{"compound": "lithium hexafluoroaurate", "space_group": "R-3", "system": "(0001) biaxial strain, ε = -0.8%", "method": "GGA-PBEsol", "strain energy Es [meV per atom]": 0.104, "average in-plane normal stress (+ tensile, − compressive) [GPa]": -0.199}
{"compound": "skutterudite SrOs4Sb12", "method": "PET-OMAD-S (machine-learned potential)", "incompressibility [GPa]": 92}